Calculated properties

Calculations on the Pt$_{\mathrm{Ga}}$ defect in AsGa (ground-state structure at each charge state q) with HSE06 (remark: the spin is unsure) yield a ΔV$_{rel}$ (q = +1, E$_{F}$ = E$_{V}$) of -0.9 Å^3, a relaxation volume ΔV$_{rel}$ of the +1 charge state, Fermi energy at the conduction band edge of 17.8 Å^3, a minimum dE_f/dε over defect orientations for biaxial tensile strain in the (001) plane, q = +1, E$_{F}$ at the VBM of -57 meV/%, a largest (most positive) strain derivative of the formation energy among defect orientations, (001) biaxial tension, charge state +1, Fermi level at the valence band maximum of 128 meV/%, a dE_f/dε for uniaxial stress ∥ [110] (ε > 0 in tension, q = +1, E$_{F}$ = E$_{VBM}$, min. over orientations) of -28 meV/% and a formation energy change per unit tensile strain under [110] uniaxial stress, highest value over orientations, q = +1, E$_{F}$ at the valence band maximum of 63 meV/%.

With RPBE//r2SCAN+rVV10, we obtain for the reaction O-H* + WF6 → O-WF5* + HF (first ligand exchange) on hydroxylated m-HfO$_{2}$($\bar{1}$11) with 2.3 terminal OH, 2.3 bridging OH and 2.3 H$_{2}$O per nm² (simulation cell of area 1.31 nm²) (remark: not checked against measurements; other bonds change too) a final-state energy with the by-product desorbed, referenced to the isolated reactants of 0.57 eV.

Calculations on a bilayer of HfSSe (Se-Hf-S from the bottom) on HfSe2 in AbC CaB stacking (sites lettered from the bottom, anions in capitals, strained to a common lattice) with r2SCAN+rVV10 (remark: not checked against measurements) yield a total energy relative to the AbC AbC-stacked bilayer of 80.51 meV per unit cell, an interlayer separation measured between the facing planes of atoms of 3.741 angstrom and a potential step (top vacuum minus bottom vacuum) of 73.8 mV.

With r²SCAN, we obtain for interstitial-type O defect near the boundary of non-crystalline Al$_{2}$O$_{3}$ on non-crystalline SiO$_{2}$ (in amorphous Al$_{2}$O$_{3}$, 2.0 Å away from interface 1, relaxed coordination 1 × Al + 1 × O in charge state +1 and 3 × Al in charge state -2) (remark: one site in one model; includes a wider rearrangement of the stack; not converged with the cell's size; its depth differs with its charge; the same calculation in HSE06 missed its lab check) an effective correlation energy U_eff at charge state 0 of 0.73 eV and an effective correlation energy U_eff at charge state -1 of 0.28 eV.

Calculations on a C$_{\mathrm{N}}$-Ga$_{\mathrm{Al}}$ pair in AlN (charge +1, spin 1, about C1 symmetry, nucleus: Al with 3 N at 1.85 to 1.89 Å and 1 C at 1.98 Å, 1.98 Å from the atom with the most spin) with HSE06 yield a ²⁷Al quadrupolar coupling constant of -4.35 MHz, a η$_{EFG}$ of 0.83, a local spin population from Voronoi analysis of 0.015 electrons, a N$_{s}$↑ − N$_{s}$↓ in the atom's PAW sphere of -0.004 electrons and a d-orbital spin population in the atom's PAW sphere of 0.009 electrons.

With PBE0-D3(BJ)//ωB97X-D3(BJ), we obtain for the gas-phase dissociation Hf(NMe2)3(O2CH) → Hf(NMe2)2(O2CH) + NMe2 (remark: not checked against measurements) a BDE(0 K) of 4.05 eV.

Calculations on Sn diffusion along the Σ7 (21-30)[0001] symmetric tilt grain boundary in hcp Ru with r²SCAN (remark: this method missed its lab check) yield a relative stability of substitutional Sn (energy above the lowest-energy Sn state there) of 0.00 eV, an energy of the Sn_Ru–v_Ru pair above the most favourable Sn configuration there of 0.90 eV and a ΔE of the Sn interstitial or interstitialcy vs. the most stable Sn configuration there of 1.99 eV.

Calculations on thermal ALD of TiSi with TiBr$_{4}$ precursor followed by SiH$_{2}$I$_{2}$ co-reactant on TiSi(210) (Si termination, cell with b < c < a) (doses: 10 Pa for 2 s then 100 Pa for 10 s, with 5 s purges) with a mean-field microkinetic model on rev-vdW-DF2 (worse than guessing on published processes) (remark: this model missed its lab check; some by-products' volatility is assumed; no growth of TiSi; that may be false, as this functional puts deposition too far uphill) yield a net Si loading per cycle at T = 100 °C of 0.00 atoms/nm², a net Ti loading per cycle at T = 100 °C of 0.00 atoms/nm², a net Si loading per cycle at T = 200 °C of 0.00 atoms/nm², a net Ti loading per cycle at T = 200 °C of 0.00 atoms/nm², a net Si loading per cycle at T = 300 °C of 0.00 atoms/nm² and a net Ti loading per cycle at T = 300 °C of 0.00 atoms/nm².

With r2SCAN+rVV10, we obtain for the As$_{\mathrm{Ga}}$ defect in ordered Ga$_{0.5}$Al$_{0.5}$Sb (space group #115) (ordered alloy) an unpaired-spin count for q = +2 of 0.0, an unpaired-spin count for q = +1 of 1, an unpaired-spin count for q = 0 of 0.0 and an on-site magnetic moment of As in the +1 charge state, integrated over the PAW sphere of 0.05 μ_B.

With r2SCAN+rVV10, we obtain for the reaction Si-O + NH3 → Si-NH2 + H-O of one molecule with one Si-O bond in non-crystalline Zn$_{2}$SiO$_{4}$ (for a representative 1.63 Å bond between the Si under attack (bound to 4 O) and the leaving-group O (bound to 1 Si and 2 Zn, at 124° and 129° to the bond)) (remark: this method missed its lab check on reaction energies; a learned potential made the glass; other bonds change too; the search is unsure in glasses with a metal; the attacked bond doesn't fully break; counted from a lower form of the glass) a reaction Gibbs energy at 25 °C and 1 bar partial pressure of each gas of 1.99 eV, a reaction Gibbs energy at 400 °C and 1 bar partial pressure of each gas of 2.65 eV and a reaction Gibbs energy at 900 °C and 1 bar partial pressure of each gas of 3.48 eV.

Calculations on cleavage through a sheet of Y on Cu sites in the (100) plane of Cu (space group Fm-3m) (3.92 Y per nm² or 1 per 4 primitive cells of the plane, neutral cell, cut between atomic planes 1.79 Å apart) with r2SCAN+rVV10 on r2SCAN geometries (remark: not checked against measurements) yield an energy per unit cross-sectional area to cleave into two relaxed surfaces of 2.71 J/m².

Calculations on the reaction Ir(CH2CHCHCH2)(Cp)* + O* → Ir(CH2CHCHCH2)* + cyclo[CH(O)CHCHCHCH]* on Ir(100) with harmonic transition-state theory on rev-vdW-DF2 (remark: this method missed its lab check on barriers; the path may rise further; only an estimate, as no saddle converged) yield a log₁₀(k$_{1}$/s⁻¹), forward step, per site with θ = 1 for each adsorbed reactant, T = 200 °C of 9.0, a log₁₀(k$_{1}$/s⁻¹), forward step, per site with θ = 1 for each adsorbed reactant, T = 300 °C of 9.5, a log₁₀(k$_{1}$/s⁻¹), forward step, per site with θ = 1 for each adsorbed reactant, T = 400 °C of 9.9 and a 300 °C reverse rate constant per site at unit coverages, log10(k/s⁻¹) of -19.9.

Calculations on an antiparallel heterostructure with CdCl$_{2}$ as the upper layer and GaSe as the lower layer, going from AbbA BaC to AbbA CbA stacking by sliding (stacking order: bottom → top, anions: uppercase, in-plane lattices: strained to match) with LDA (remark: not checked against measurements; the LDA lacks long-range dispersion) yield an interlayer binding energy (in AbbA BaC stacking) of 7.80 meV/Å².

Calculations on a N$_{\mathrm{C}}$-V$_{\mathrm{C}}$ pair in diamond (C) (spin magnetic moments of 2 and 1 μB in charge states -1 and -2, respectively) with HISS (remark: from an extrapolated curve; such barriers missed their lab check, and real ones can be far lower) yield a ΔE$_{b}$ for electron capture, q = -1 (classical, from potential energy curves along the configuration coordinate) of 0.48 eV.

With B3LYP-D4/C-PCM, we obtain for the second transition state in the aqueous cleavage of the Si-O bond of Si(OH)2F-OH by OH⁻ (3 further explicit waters, etchant at 1 mol/L, associative path; at this point: Si-O breaks and 2 H transfers) an internuclear distance of the scissile Si–O bond to the leaving group of 2.148 angstrom and an imag. freq. (abs. value) of 208 1/cm.

With HSE06 band edges on the r2SCAN+rVV10 line-up, we obtain for ferroelectric orthorhombic (Pca2_1) Hf$_{0.5}$Zr$_{0.5}$O$_{2}$(111) sandwiched between short-circuited Pt(111) electrodes (6 cation planes thick, ordered alloy, fcc Pt strained to fit the film, abrupt single-domain model, polarization counted from cubic fluorite, with La in place of all the outermost cations and 1/2 O removed for each outermost cation at its top interface, polarized toward the top interface) (remark: this method missed its lab check; an electrode reconstructed) an n-type Schottky barrier with polarisation pointing away from the interface of 2.85 eV, a Φ$_{n}$ (P pointing toward the interface) of 3.39 eV, a Schottky barrier for holes Φ$_{Bp}$ (P away from the contact) of 2.85 eV and a hole SBH at the interface on the head side of the polarization vector of 2.32 eV.

Calculations on O_i near the Al$_{2}$O$_{3}$/GaN(0001) interface (5.9 Å into the GaN from interface 1, the Ga face, (0001), of GaN against Al2O3, bonded to 4 Ga at charge +2, bonded to 3 Ga + 1 N at charge 0, Fermi level at the VBM of GaN, against O2 molecules) with r²SCAN (remark: one site in one model; not checked against measurements) yield an E^f (q = 0) of 1.75 eV.

With binary-encounter-Bethe (BEB) theory on G0W0 levels//ωB97X-D3(BJ), we obtain for gaseous InBr3(thf) (name: tribromo(tetrahydrofuran)indium) (remark: not checked against measurements) a total electron impact ionisation cross-section at 12 eV of 1.57 Å², a total electron impact ionisation cross-section at 15 eV of 5.54 Å², a total electron impact ionisation cross-section at 20 eV of 12.0 Å², a total electron impact ionisation cross-section at 30 eV of 20.7 Å², a total electron impact ionisation cross-section at 50 eV of 27.5 Å² and a total electron impact ionisation cross-section at 70 eV of 28.7 Å².

Calculations on an added W atom in a-Ga$_{2}$O$_{3}$ (Fermi level at the middle of the band gap) with PBEsol on r2SCAN geometries (remark: not checked against measurements; a learned potential made the glass; a higher charge may be more stable; charge or spin leaves the guest in some cells; an electronic state is unsure) yield a stable charge state q of 5 e.

With RPBE//rev-vdW-DF2, we obtain for Al(N(CH3)2)2 adsorbed on Al-terminated θ-CuAl2(001) precovered with 13.7 O per nm² (A = 1.46 nm²) (remark: the same calculation in rev-vdW-DF2 missed its lab check on clean surfaces; the surface itself rearranges; the layer rearranges into a lower form than its reference; may include a further rebuilding of the surface) a ΔE$_{form}$ (ref. Al(s), CH$_{4}$(g), NH$_{3}$(g), H$_{2}$(g)) of 2.82 eV and a change in adsorption energy relative to the clean surface (positive = weaker binding) of -0.73 eV.

Calculations on a Ga atom (bonded to 4 O; 2.83 Å from the defect) at an O vacancy (charge 0; the missing O was bonded to 2 Ga and 1 Zn; nearest metals Zn at 1.6 Å, Ga at 1.7 Å, Ga at 2.3 Å, Ga at 2.8 Å and Zn at 3.7 Å) in a-InGaZnO (In:Ga:Zn = 1:2:1) with r²SCAN (remark: such values missed their lab check; a learned potential made the glass; the sign means little, as η is near 1) yield a gallium-71 quadrupolar coupling C_Q of 21.1 MHz and a quadrupolar asymmetry of 0.91.

Calculations on an N atom (in C8H21HfN2S; bonded to 2 C and Hf; one of 2 alike) of the adsorbed product of the step O-Hf(NEt2)3* + H2S → O-Hf(NEt2)2(SH)* + HNEt2 (earlier: Hf(NEt2)4 binds at O-H and loses NEt2 as HNEt2) on hydroxylated α-cristobalite SiO$_{2}$(101) (single silanols, 4.9 OH/nm²) (surface coverage 0.61 nm⁻²) with r2SCAN ΔSCF on r2SCAN+rVV10 geometries (remark: its lab check passed, but had no case like this; the product may have lower forms) yield an E$_{B}$(N 1s) (adsorbate-free surface E$_{vac}$ = 0, calibrated to one experimental line) of 402.59 eV.

Calculations on an O atom (bonded to 3 In and 1 Ga; 2.75 Å from the defect) at interstitial H (charge -1; as H on metal; nearest metals Ga at 1.6 Å, Ga at 2.9 Å, In at 3.0 Å, Zn at 3.5 Å and Ga at 3.5 Å) in a-InGaZnO (In:Ga:Zn = 3:2:1) with r²SCAN (remark: not checked against measurements; a learned potential made the glass; usually not the lowest form at this charge; without the cell's charged background, about 0.2 eV higher per unit of positive charge; with the core hole its sign may differ) yield an O 1s binding energy shift without final-state effects, relative to the O average in the defect-free film of -0.23 eV and an initial-state oxygen 1s core-electron binding energy minus that of the same atom without the defect of -0.41 eV.

Calculations on an O atom (bonded to 2 In and 1 Ga; 3.02 Å from the defect) at an O vacancy (charge 0; the missing O was bonded to 2 In and 1 Ga; nearest metals In at 1.7 Å, Ga at 1.9 Å, In at 2.4 Å, In at 3.4 Å and In at 3.4 Å) in amorphous In-Ga oxide (In:Ga = 2:1) with r²SCAN (remark: such values missed their lab check; a learned potential made the glass; it may ionize in a larger cell) yield a ¹⁷O quadrupolar coupling constant C_Q of 4.43 MHz and a quadrupolar asymmetry of 0.31.

With transition-state theory with Eckart tunneling on ωB97M-V//ωB97X-D3(BJ), we obtain for the gas-phase oxidative addition MoHCp(CO)2 + H2 → MoH3Cp(CO)2 (remark: this method missed its lab check on rates; in ωB97M-V at 300 °C it's limited by collisions, so only an upper bound; overstated, as the saddle lies below the reactants; may be far slower at low pressure) a log₁₀ reaction probability per collision (100 °C, high-pressure limit) of 0.0, a log₁₀ reaction probability per collision (200 °C, high-pressure limit) of 0.0, a log₁₀ reaction probability per collision (300 °C, high-pressure limit) of 0.0 and a log₁₀ reaction probability per collision (400 °C, high-pressure limit) of 0.0.

Calculations on a surface Ga atom (bonded to 3 O, and to N of the adsorbate; 0.3 Å below the adsorbate-free surface's top heavy atom) beside reacted SiH(NMe2)3 (split into C4H12N2Si (on Ga and O), H (on Ga) and C2H6N (on Ga)) on bare β-Ga2O3(010) (coverage 0.73 per nm²) with PBEsol ΔSCF on r2SCAN+rVV10 geometries (remark: its lab check passed, but had no case like this; the surface is metastable, as it has a lower form; other products may be lower) yield a Ga 2p3/2 chemical shift referenced to the substrate's own Ga 2p3/2 line of 0.11 eV.

With DD-PBE0 on HSE06 geometries, we obtain for a Mg$_{\mathrm{Si}}$-F$_{\mathrm{i}}$ pair in 4H-CSi (4H polytype, charge +1, spin 1, on the quasi-cubic site of Si, about Cs symmetry, nucleus: Si with 4 C at 1.85 to 1.89 Å, 1.85 Å from the atom with the most spin, mean of 2 alike, the lower in isotropic coupling's size of 2 such) a local spin population from Voronoi analysis of 0.002 electrons.

Calculations on the ligand transfer F* + SiF2Cl2 → Cl* + SiF3Cl, which hands Cl to a top La atom (originally bonded to 9 F) on LaF$_{3}$ (0001) surface (cell area 1.33 nm²) with HSE06-D3(BJ)//r2SCAN+rVV10 (remark: r2SCAN+rVV10 missed its lab check on barriers; a higher saddle may lie on the way; other bonds change too; the saddle covers only part of the step) yield a reverse barrier from the adsorbed products of 0.75 eV.

With r2SCAN ΔSCF on r2SCAN+rVV10 geometries, we obtain for an I atom (bonded to Hf, and to 2 Zr of the surface) of intact adsorbed HfI4 on clean monoclinic ZrO$_{2}$($\bar{1}$11) slab (surface coverage 0.75 nm⁻²) (remark: not checked against measurements) a ΔBE(I 3d5/2) vs. I bonded to Hf in HfI$_{4}$(g) of -1.84 eV, a ΔBE_initial(I 3d5/2) vs. I bonded to Hf in HfI$_{4}$(g) of -0.63 eV and a final-state relaxation contribution to the I 3d5/2 chemical shift from iodine bonded to hafnium in the free HfI$_{4}$ molecule of -1.21 eV.

With r2SCAN on r2SCAN+rVV10 geometries, we obtain for intact adsorbed WF6 on amorphous Si3N4 with 4.3 F and 4.3 NH per nm² (coverage 0.86 per nm²) (remark: one small patch, and a learned potential made the glass; the surface is metastable, as it has a lower form; at best metastable, as a reacted form is lower) an E$_{vac}$(with adsorbate) − E$_{vac}$(without adsorbate) of 1.10 eV.

With HSE06//r2SCAN+rVV10, we obtain for the reaction N(surface) + 3 HF(g) → 3 F(surface) + NH3(g) on formerly bare GaN(10$\bar{1}$0) after exchanging 3.0 N per nm² for F at 3 F per N (cell area 0.99 nm²) (remark: not checked against measurements) a coverage-averaged reaction energy, 0 → this coverage of -3.33 eV and an average ΔE of reaction over the coverage range from 2.0 per nm² to the present coverage of -2.79 eV.

Calculations on an O atom (bonded to 3 Ga; 3.34 Å from the defect) at interstitial H (charge -1; as H on metal; nearest metals Ga at 1.6 Å, In at 1.9 Å, Ga at 2.9 Å, In at 3.3 Å and Ga at 3.4 Å) in amorphous In-Ga-Zn oxide (In:Ga:Zn = 2:3:1) with r²SCAN (remark: not checked against measurements; a learned potential made the glass; usually not the lowest form at this charge; includes a lasting rearrangement of the glass; without the cell's charged background, about 0.2 eV higher per unit of positive charge; with the core hole its sign may differ) yield an O 1s binding energy shift without final-state effects, relative to the O average in the defect-free film of 0.50 eV and an initial-state oxygen 1s core-electron binding energy minus that of the same atom without the defect of 0.03 eV.